HSE gives MgCdS2 [R3m] a density of 3.461 g/cm3, a mean nearest-neighbour distance of 2.483 angstrom, a length of lattice vector a of 4.085 angstrom, a c lattice constant of 40.00 angstrom and an average distance from the Mg site to its 4 nearest neighbors of 2.471 angstrom.
r²SCAN gives AuAg3Ba4As2P2 [Imm2] a density of 6.584 g/cm3, a mean nearest-neighbour distance of 2.896 angstrom, a length of lattice vector a of 4.554 angstrom, a b of 18.01 angstrom, a c lattice constant of 7.883 angstrom and an Ag–neighbour distance averaged over the 3 closest atoms of 2.629 angstrom.